Calculated properties

GFN1-xTB (tight binding) run on BiTe [P6₃/mmc] finished: total energy with respect to the P-3m1 structure = 483.2 meV per atom
GGA-PBE run on zinc-blende Si₀.₅Sn₀.₅ (remark: doubtful: it includes the strain energy of another functional's geometry) finished: total energy with respect to the P-3m1 structure = -101.2 meV per atom
PBE+D3(BJ) run on SbTe [Fm-3m], started as R-3m finished: total energy with respect to the P-3m1 structure = 105.3 meV per atom
PET-OMAD-S (machine-learned potential) run on BiSe [F-43m] (remark: doubtful: it includes the strain energy of another functional's geometry) finished: total energy with respect to the P-3m1 structure = 480.9 meV per atom
PET-OMAD-S (machine-learned potential) run on SnSi₂ [P6/mmm] (remark: doubtful: it relaxed to a cell whose proportions differ from the given one's by over 8%) finished: total energy with respect to the P-3m1 structure = 156.5 meV per atom